Relaxed structures from a DFT study of CH3NCH adsorbed on Al-terminated Ni2Al3(10-11)

They can include metastable forms and reference structures, such as a clean host or a free molecule. Learned potentials proposed many of the starting structures, and made any amorphous part.

A slab (Al60C2H4NNi30), relaxed in rev-vdW-DF2 with the first 50 atoms held:
97
Lattice="11.7163 0 0 -5.5533 10.3166 0 0 0 25" pbc="T T F"
Al 5.361 1.13 6
Al 1.908 3.193 6
Al -1.546 5.256 6
Al 6.716 7.32 6
Al 3.262 9.383 6
Al 2.685 0.572 6.107
Al 8.154 1.882 6.054
Al -0.769 2.635 6.107
Al 4.7 3.946 6.054
Al 7.493 4.698 6.107
Al 1.246 6.009 6.054
Al 4.039 6.762 6.107
Al -2.208 8.072 6.054
Al 0.585 8.825 6.107
Al 6.055 10.136 6.054
Ni 9.837 0.777 7.418
Ni 6.383 2.841 7.418
Ni 2.929 4.904 7.418
Ni -0.524 6.967 7.418
Ni -3.978 9.031 7.418
Ni 7.162 0.221 7.528
Ni 3.708 2.284 7.528
Ni 0.254 4.348 7.528
Ni -3.2 6.411 7.528
Ni 5.063 8.474 7.528
Al 2.598 0.427 8.839
Al -0.856 2.49 8.839
Al 7.407 4.553 8.839
Al 3.953 6.617 8.839
Al 0.499 8.68 8.839
Al 5.391 1.179 8.892
Al 8.184 1.932 8.946
Al 1.937 3.243 8.892
Al 4.73 3.995 8.946
Al -1.517 5.306 8.892
Al 1.276 6.059 8.946
Al 6.746 7.369 8.892
Al -2.178 8.122 8.946
Al 3.292 9.433 8.892
Al 6.085 10.185 8.946
Ni 7.074 0.074 10.257
Ni 3.62 2.138 10.257
Ni 0.166 4.201 10.257
Ni -3.287 6.264 10.257
Ni 4.975 8.328 10.257
Ni 0.945 1.582 10.366
Ni 9.207 3.645 10.366
Ni 5.753 5.708 10.366
Ni 2.299 7.771 10.366
Ni -1.155 9.835 10.366
Al 8.104 1.796 11.628
Al 4.648 3.848 11.623
Al 1.205 5.928 11.649
Al 2.602 0.428 11.708
Al -0.839 2.526 11.694
Al 7.424 4.572 11.7
Al 3.974 6.654 11.731
Al -2.276 7.988 11.652
Al 0.515 8.697 11.719
Al 5.986 10.043 11.684
Al 5.413 1.209 11.759
Al 1.96 3.276 11.764
Al -1.489 5.356 11.755
Al 6.753 7.408 11.794
Al 3.313 9.473 11.795
Ni 5.638 5.494 13.142
Ni 9.891 0.911 13.196
Ni 0.85 1.426 13.172
Ni 6.446 2.885 13.24
Ni 9.093 3.492 13.16
Ni -1.257 9.644 13.181
Ni 2.963 4.946 13.257
Ni -0.49 7.053 13.272
Ni 2.226 7.583 13.257
Ni -3.973 9.108 13.307
Al 8.053 1.648 14.422
Al 4.55 3.629 14.391
Al 1.06 5.722 14.422
Al 2.746 0.635 14.457
Al 5.403 1.071 14.457
Al -0.754 2.714 14.453
Al 1.889 3.162 14.483
Al 7.482 4.709 14.469
Al -1.612 5.264 14.452
Al 4.029 6.65 14.504
Al 6.724 7.246 14.514
Al -2.367 7.863 14.456
Al 0.616 8.847 14.499
Al 3.257 9.412 14.518
Al 5.973 10.085 14.56
C 4.819 8.967 15.749
N 5.205 7.521 15.79
H 4.631 9.369 16.76
H 5.641 5.921 17.113
C 5.369 6.988 17.154
H 4.431 7.096 17.726
H 6.166 7.534 17.687

A slab (Al60C2H4NNi30), relaxed in rev-vdW-DF2 with the first 50 atoms held:
97
Lattice="11.7163 0 0 -5.5533 10.3166 0 0 0 25" pbc="T T F"
Al 5.361 1.13 6
Al 1.908 3.193 6
Al -1.546 5.256 6
Al 6.716 7.32 6
Al 3.262 9.383 6
Al 2.685 0.572 6.107
Al 8.154 1.882 6.054
Al -0.769 2.635 6.107
Al 4.7 3.946 6.054
Al 7.493 4.698 6.107
Al 1.246 6.009 6.054
Al 4.039 6.762 6.107
Al -2.208 8.072 6.054
Al 0.585 8.825 6.107
Al 6.055 10.136 6.054
Ni 9.837 0.777 7.418
Ni 6.383 2.841 7.418
Ni 2.929 4.904 7.418
Ni -0.524 6.967 7.418
Ni -3.978 9.031 7.418
Ni 7.162 0.221 7.528
Ni 3.708 2.284 7.528
Ni 0.254 4.348 7.528
Ni -3.2 6.411 7.528
Ni 5.063 8.474 7.528
Al 2.598 0.427 8.839
Al -0.856 2.49 8.839
Al 7.407 4.553 8.839
Al 3.953 6.617 8.839
Al 0.499 8.68 8.839
Al 5.391 1.179 8.892
Al 8.184 1.932 8.946
Al 1.937 3.243 8.892
Al 4.73 3.995 8.946
Al -1.517 5.306 8.892
Al 1.276 6.059 8.946
Al 6.746 7.369 8.892
Al -2.178 8.122 8.946
Al 3.292 9.433 8.892
Al 6.085 10.185 8.946
Ni 7.074 0.074 10.257
Ni 3.62 2.138 10.257
Ni 0.166 4.201 10.257
Ni -3.287 6.264 10.257
Ni 4.975 8.328 10.257
Ni 0.945 1.582 10.366
Ni 9.207 3.645 10.366
Ni 5.753 5.708 10.366
Ni 2.299 7.771 10.366
Ni -1.155 9.835 10.366
Al 8.128 1.805 11.649
Al -2.259 8.003 11.63
Al 2.642 0.448 11.722
Al 4.641 3.863 11.658
Al 7.419 4.552 11.708
Al 1.196 5.931 11.651
Al 3.974 6.654 11.739
Al 6.785 7.391 11.745
Al 0.498 8.698 11.7
Al 5.982 10.019 11.67
Al 5.434 1.215 11.781
Al -0.843 2.558 11.764
Al 1.954 3.287 11.793
Al -1.507 5.369 11.767
Al 3.302 9.481 11.775
Ni 0.865 1.411 12.972
Ni 5.648 5.534 13.194
Ni -0.475 7.089 13.247
Ni 2.199 7.603 13.207
Ni -3.952 9.094 13.19
Ni 9.926 0.841 13.297
Ni 6.432 2.929 13.287
Ni 9.094 3.436 13.283
Ni 2.96 4.984 13.277
Ni -1.293 9.636 13.272
Al 7.933 1.485 14.382
Al 7.573 4.872 14.431
Al 1.082 5.774 14.431
Al 6.56 7.424 14.423
Al -2.459 7.707 14.359
Al 0.701 8.996 14.422
Al 5.207 1.17 14.477
Al 1.888 3.157 14.537
Al 4.547 3.728 14.454
Al -1.469 5.2 14.462
Al 4.013 6.715 14.543
Al 3.448 9.293 14.465
Al 2.552 0.552 14.561
Al -0.751 2.577 14.622
Al 6.111 10.124 14.625
N 1.111 0.727 15.966
C 0.738 2.209 15.956
H 0.689 2.601 16.985
C 1.276 0.195 17.326
H -4.014 9.442 17.276
H 0.342 0.297 17.906
H 2.076 0.732 17.864
